Calculated properties

1. Tl2PbZr2S4 in P-3m1, No. 164: r²SCAN+rVV10 formation enthalpy -1.18 eV atom⁻¹